Simulation summary

Mo<sub>2</sub>GeSi<sub>3</sub> (space group P4mm) was studied in r2SCAN meta-GGA, where its density equals 7.008 g/cm³, its mean distance to the nearest neighbour equals 2.593 Å, its lattice constant a equals 3.230 Å, its lattice constant c equals 7.919 Å and its mean distance from the Mo site to its 12 nearest neighbours equals 2.733 Å.
Sc<sub>4</sub>P<sub>3</sub>N (space group Pm-3m) was studied in r2SCAN meta-GGA, where its density equals 3.484 g/cm³, its mean distance to the nearest neighbour equals 2.576 Å, its lattice constant a equals 5.151 Å, its mean distance from N to its 6 nearest neighbours equals 2.576 Å and its mean distance from P to its 6 nearest neighbours equals 2.576 Å.
InNa<sub>2</sub>SbI<sub>5</sub>Br (space group P1) was studied in r2SCAN meta-GGA, where its density equals 4.146 g/cm³, its mean distance to the nearest neighbour equals 3.032 Å, its lattice constant a equals 7.831 Å, its lattice constant b equals 7.883 Å, its lattice constant c equals 8.562 Å and its mean distance from I to its 4 nearest neighbours equals 3.242 Å.
Within r2SCAN meta-GGA, ZnAg<sub>2</sub>Pt<sub>2</sub> (space group I4/mmm) is found to have a density of 14.35 g/cm³, a mean distance to the nearest neighbour of 2.721 Å, a lattice constant a of 2.864 Å, a lattice constant c of 18.94 Å and a mean distance from the Pt site to its 13 nearest neighbours of 2.829 Å.
TeS<sub>2</sub> (space group R-3m) was studied in HSE06+D3, where its density equals 4.202 g/cm³, its mean distance to the nearest neighbour equals 2.653 Å, its lattice constant a equals 3.770 Å, its lattice constant c equals 18.46 Å and its shortest distance from Te to another atom equals 2.653 Å.
GeMo<sub>2</sub>SiSb<sub>2</sub> (space group P-4m2) was studied in r2SCAN meta-GGA, where its density equals 8.297 g/cm³, its mean distance to the nearest neighbour equals 2.682 Å, its lattice constant a equals 3.667 Å, its lattice constant c equals 7.980 Å and its mean distance from the Mo site to its 9 nearest neighbours equals 2.768 Å.
Within r2SCAN meta-GGA, MnPt3Ga2 (space group P-3m1) (remark: not the ground state) is found to have a density of 14.40 g/cm³, a mean distance to the nearest neighbour of 2.591 Å, a lattice constant a of 4.345 Å, a lattice constant c of 5.497 Å and a mean distance from the Pt site to its 14 nearest neighbours of 2.905 Å.
BiFeV (space group P6<sub>3</sub>/mmc) was studied in DFT (PBEsol), where its density equals 11.37 g/cm³, its mean distance to the nearest neighbour equals 2.609 Å, its lattice constant a equals 4.456 Å, its lattice constant c equals 5.364 Å and its mean distance from the Bi site to its 11 nearest neighbours equals 2.772 Å.